Ca2InN in Cmcm / r²SCAN / absorption cross section per unit volume of a small sphere in water from 400 to 700 nm 23 μm²/μm³ / absorption cross section per unit volume of a small sphere in water from 700 to 1350 nm 5.5 μm²/μm³
tetragonal CrMn$_6$SnN$_2$ in P4/mmm, #123 / r²SCAN / absorption cross section per unit volume of a small sphere in water from 400 to 700 nm 17 μm²/μm³ / absorption cross section per unit volume of a small sphere in water from 700 to 1350 nm 6.1 μm²/μm³
cubic Pd$_3$Al$_7$ in Im-3m, #229 / r²SCAN / absorption cross section per unit volume of a small sphere in water from 400 to 700 nm 12 μm²/μm³ / absorption cross section per unit volume of a small sphere in water from 700 to 1350 nm 5.7 μm²/μm³
orthorhombic Y$_5$Pd$_6$ in Cmmm, #65 / r²SCAN / absorption cross section per unit volume of a small sphere in water from 400 to 700 nm 19 μm²/μm³ / absorption cross section per unit volume of a small sphere in water from 700 to 1350 nm 6.9 μm²/μm³